{"compound": "OH-terminated amorphous SiO2 (4.1 OH nm⁻²)", "system": "reaction AlMe2(OiPr) → AlC4H10O* + CH3* (AlMe2(OiPr) = isopropoxodimethylaluminium), 1.45 nm² supercell, gas pressure 10 Pa", "method": "transition-state theory on rev-vdW-DF2//r2SCAN+rVV10", "remark": "this method missed its lab check on sticking probabilities; one patch of a glass that a learned potential made; the adsorbed and transition states count from slightly different forms of the surface; the slab has a lower form; with estimated vibrations", "log10 of the rate constant from the adsorbed state in s⁻¹ at 250 °C": -22.0}
{"compound": "amorphous Si3N4 surface with 4.3 NH2 nm⁻² and 4.3 NH nm⁻²", "system": "reaction [C6H5S]* + MoO2Cl2 → Cl* + [C6H5S]MoO2Cl at a full inhibitor layer of benzenethiol (bound by PhSH + NH2* → C6H5S* + NH3; 3.4 per nm²), 1.16 nm² supercell, gas pressure 10 Pa", "method": "transition-state theory on ωB97M-V//r2SCAN+rVV10", "remark": "not checked against measurements; its edge-sharing tetrahedra may be unusually reactive; one patch of a glass that a learned potential made; the slab has a lower form; with estimated vibrations", "log10 of the rate constant from the adsorbed state in s⁻¹ at 400 °C": -1.3}
{"compound": "OH-terminated amorphous Al2O3 (7.2 OH nm⁻²)", "system": "reaction Mo(CO)6 → Mo(CO)5* + CO at a full inhibitor layer of methanesulfonic acid (bound by MeSO3H + OH* → CH3SO3* + H2O; 3.6 per nm²), less one molecule per cell,, 1.11 nm² supercell, gas pressure 10 Pa", "method": "transition-state theory on ωB97M-V//r2SCAN+rVV10", "remark": "not checked against measurements; from a constrained structure, not a true saddle; one patch of a glass that a learned potential made; the slab has a lower form; with estimated vibrations", "log10 of the rate constant from the adsorbed state in s⁻¹ at 250 °C": -4.0}
{"compound": "bare W(110) surface", "system": "reaction [C5H7O2]* + Ta(NMe2)5 → NMe2* + [C5H7O2]Ta(NMe2)4* (Ta(NMe2)5 = pentakis(dimethylamido)tantalum) at a full inhibitor layer of acetylacetone (enol) (bound by Hacac → C5H7O2* + ½ H2; 2.7 per nm²), less one molecule per cell,, 1.48 nm² supercell, gas pressure 10 Pa", "method": "transition-state theory on optB88-vdW//r2SCAN+rVV10", "remark": "not checked against measurements; from a constrained structure, not a true saddle; with estimated vibrations", "log10 of the rate constant from the adsorbed state in s⁻¹ at 250 °C": -22.5}